- CoSnPb (Ima2, no. 46): DFT-r2SCAN (remark: doubtful: the cell and its end members may not have kept one structure) ΔE$_{mix}$ vs. I4/mcm CoSn$_2$ and I4/mcm CoPb$_2$ 27.22 meV/atom